{"compound": "acetic acid adsorbed on hydroxylated tetragonal SrTiO3(001), SrO-ended, with 3.3 OH that bridge two Sr and 3.3 lattice OH per nm²", "system": "not dissociated, surface concentration 0.83E14 cm-2", "method": "r2SCAN+rVV10", "remark": "the real surface's reconstruction is left out; the surface is metastable, as it has a lower form; at best metastable, as a reacted form is lower in r2SCAN+rVV10; a bond of the surface opens", "length of the shortest adsorbate-to-surface O-Sr bond [Å]": 2.48, "length of the shortest adsorbate-to-surface C-O bond [Å]": 1.42, "shortest hydrogen bond (O-H···O), adsorbate H to acceptor [Å]": 1.94, "largest change in carbon-oxygen bond length on adsorption [Å]": 0.145, "largest C-C bond length change, adsorbed minus free molecule [Å]": 0.037, "largest change in oxygen-hydrogen bond length on adsorption [Å]": 0.012}